Computed values

CsScSe2 [C2/c] was studied in HSE06, where its calculated energy band gap equals 2.97 eV.